DFT results

At the PBEsol level, CrZnTe2 (R-3m, rhombohedral) (remark: not the ground state) shows a magnetization M of 0.84 μB per atom.